transition-state theory with Eckart tunneling on ωB97M-V//ωB97X-D3(BJ) run on gas-phase abstraction Ir(EtCp)(CO)2 + H → Ir(cyclo[C(CHCH3)CHCHCHCH])(CO)2 + H2 (remark: not checked against measurements) finished: decadic logarithm of the fraction of reactive collisions in the infinite-pressure limit at 100 °C = -5.7, decadic logarithm of the fraction of reactive collisions in the infinite-pressure limit at 200 °C = -5.1, decadic logarithm of the fraction of reactive collisions in the infinite-pressure limit at 300 °C = -4.6, decadic logarithm of the fraction of reactive collisions in the infinite-pressure limit at 400 °C = -4.3
DFT (PBEsol) run on hafnium monocarbide (HfC) (space group Fm-3m), shear plane (001), shear direction [110], remaining stresses zero (remark: not checked against measurements) finished: γ_eng at τ_peak = 28 %
r2SCAN meta-GGA run on amorphous In-Ga-Zn-O (In:Ga:Zn = 1:3:6), Zn atom (neighbours O at 1.90, 1.91, 2.05 and 2.09 Å; nearest metal Zn at 2.88 Å; 2.42 Å from the defect) at interstitial H (charge +1; as a hydroxyl; nearest metals Zn at 2.3 Å, Zn at 2.4 Å, Zn at 2.8 Å, Zn at 2.9 Å and In at 2.9 Å) (remark: such values missed their lab check; a learned potential made the glass) finished: C_Q (e²qQ/h) of ⁶⁷Zn = -20.1 MHz, quadrupole asymmetry parameter η = 0.68
rev-vdW-DF2 run on NH3(ads) → NH2(ads) + H(ads) on Ru(0001) at a PF3 precoverage of 2.9 nm⁻², 1.02 nm² of surface per periodic cell finished: transition-state N–H bond length for the bond being broken = 1.43 Å, magnitude of the imaginary frequency at the transition state in the rigid-slab approximation = 1200 cm^-1, net adsorbate charge at the transition state from Bader analysis = -0.07 e, zero-point energy correction to the forward activation energy = -0.18 eV
HISS run on interstitial B near the interface of HfO2/SiO2 on Si(001) (model 2), 0.0 Å into the amorphous SiO2 from interface 3, the second interface of SiO2 with HfO2, bonded to 2 O at charge +3, bonded to 2 Hf + 1 O at charge -1, Fermi level at the VBM of Si, against α-rhombohedral B (remark: one site in one model; not converged with the cell's size; its depth differs with its charge; not checked against measurements) finished: defect formation energy E_f for q = +2 = 1.34 eV
binary-encounter-Bethe (BEB) theory on Hartree-Fock orbitals with an ωB97M-V threshold run on gaseous SbF, name: antimony monofluoride (remark: this method missed its lab check) finished: peak value of the total electron ionisation cross-section Q_ion = 5.37 Å²
r²SCAN with HSE06 band edges run on tausonite (strontium titanium oxide), Ar_{i} defect (remark: the carriers may be the host's own; a lower state may be missing; the guest may have taken a host atom's site) finished: lowest stable net charge = 0.00 e
r²SCAN on PBEsol geometries run on IrAl (space group Pm-3m), tungsten atoms randomly occupying iridium lattice sites, defect-to-lattice-site ratio 6.1:100, corresponding to 12% of the iridium positions finished: N(E_F) = 0.23 states/(eV atom)